DFT results

We ran PET-OMAD-S (machine-learned potential) on InGaAl2P4 in P-42m and found that its V/N is 22 Å^3/atom.
When α-cristobalite SiO2 in P41212 (+2% uniaxial strain along [110]) is calculated with BKS (force field), the total energy per atom referenced to zero strain is 1.015 meV per atom and the uniaxial stress σ (positive in tension) is 1.246 GPa.
When Sn3Ge3Si4 in Imm2 (+0.75% biaxial strain in the (001) plane) is calculated with PBE, the V/N is 26 Å^3/atom.
We ran r2SCAN on LuNi2Si2 in I4/mmm (-3% biaxial strain in the (001) plane, other dimensions held) (remark: without LO-TO splitting) and found that its ω_max(Γ) is 470 cm-1.
We ran r2SCAN on CuZr in Cm (+1.5% (010) biaxial strain) and found that its density of states N(E) averaged over approximately EF ± 0.2 eV is 0.909 states/eV per atom.
When CaHfO2S in P4/mmm is calculated with SevenNet-l3i5 (machine-learned potential), the C44 is 34.71 GPa, the Poisson's ratio (Hill) is 0.265, the isotropic aggregate VP is 6.017 km/s, the speed of sound (shear waves, polycrystal) is 3.404 km/s and the Debye characteristic temperature from elastic data is 436.6 K.
We ran PBE on Sr2TiHfO6 in P4/mmm (remark: doubtful: it includes the strain energy of another functional's geometry) and found that its ΔEf is -3.2 eV atom⁻¹.
When Pb3S2Te in P-3m1 is calculated with PET-MAD-S 1.6 (machine-learned potential), the V/N is 29 Å^3/atom.
When In5P3As2 in Cm (-0.5% uniaxial strain along [001]) is calculated with r2SCAN, the V/N is 27 Å^3/atom.
We ran WC on W3ReS8 in P-6m2 and found that its density of states N(E) averaged over approximately EF ± 0.4 eV is 0.243 states/eV per atom.
We ran PBE on Sc4GeAlC2 in P-6m2 (-3% uniaxial deformation along [0001]) and found that its density of states N(E) averaged over approximately EF ± 0.2 eV is 0.444 states/eV per atom, its total energy per atom referenced to zero strain is 10.00 meV per atom and its uniaxial stress σ (positive in tension) is -5.905 GPa.
We ran r2SCAN on BiNbO4 in Cmmm and found that its ΔEf is -2.1 eV atom⁻¹.